SiO₂ (amorphous, surface OH: 4.1 nm⁻²), band of the antisymmetric Si-C stretch of CH3 bonded to Si (mixed with the rock of CH3 bonded to Si; skeletal bend at Si bonded to two C, N and O; one mode per cell) at the reacting site after the step O-H* + SiMe3(NEt2) → O-SiMe2(NEt2)* + CH4, simulation cell of 1.5 nm² by GGA-PBEsol (remark: one small patch, and a learned potential made the glass; the product may have lower forms) -> mean length of the bonds involved in the stretch 1.859 Å